Calculated properties

Within HSE06 on r2SCAN+rVV10 geometries, the polar Pca2₁ phase of Hf0.5Zr0.5O2 with 3.12 cat.% Ca and compensating vacancies on 1.56% of O sites ((111) film, -2% biaxial strain, one Zr16Hf15CaO63 SQS) (remark: not checked against measurements) is found to have a calculated energy gap (counting any defect levels) of 5.18 eV.
Within HSE06 on r2SCAN+rVV10 geometries, w-Al0.83Sc0.17N:La with La at 12.5% of cation sites (fully relaxed Al34Sc8La6N48 supercell, one special quasi-random structure) (remark: this method missed its lab check) is found to have a calculated energy gap (counting any defect levels) of 3.46 eV.
the polar Pca2₁ phase of HfO2 with 3.12 cat.% Sr and compensating vacancies on 1.56% of O sites ((001) film, 0% biaxial strain, Hf31SrO63 SQS cell, homogeneous polarization switching via the tetragonal phase) was studied in HSE06 on r2SCAN+rVV10 geometries (remark: the tetragonal structure is distorted), where its calculated energy gap (at the transition state) equals 5.76 eV.
wurtzite ZnO with Mg on 58.3% of the cation sites (stress-free, one quasi-random Mg28Zn20O48 cell, uniform polarization reversal through the layered hexagonal structure) was studied in HSE06 on r2SCAN+rVV10 geometries, where its calculated energy gap (at the transition state) equals 3.95 eV.
wurtzite GaN with Mg on 16.7% of the cation sites and Ti on 16.7% of the cation sites ((0001) film at -2% biaxial strain, one quasi-random Ga32Mg8Ti8N48 cell) was studied in HSE06 on r2SCAN+rVV10 geometries (remark: this method missed its lab check), where its calculated energy gap (counting any defect levels) equals 2.63 eV.
Within r2SCAN, scandium-doped Hf0.5Zr0.5O2, antipolar orthorhombic phase (Pbca), 6.25% of cation sites doped, 1.56% of oxygen sites vacant as compensation (ε_xx = ε_yy = +1% referred to the polar phase's (001) plane, this phase's own lowest-energy orientation, one SQS realization, Hf15Zr15Sc2O63) (remark: not checked against measurements) is found to have a calculated energy gap (counting any defect levels) of 4.07 eV.
ML InSe atop polar ML α-In2Se3 (cells: 1×1 on 1×1, strained to fit: polar layer, polar-layer dipole: away from InSe, contact side: sixfold (CN = 6)) was studied in HSE06 on r2SCAN+rVV10 geometries (remark: not checked against measurements), where its calculated energy gap equals 1.10 eV.
Lu-doped zinc-blende GaN (33.3% of cations replaced) (fully relaxed Ga32Lu16N48 supercell, one special quasi-random structure) was studied in HSE06 on r2SCAN+rVV10 geometries (remark: this method missed its lab check), where its calculated energy gap (counting any defect levels) equals 3.20 eV.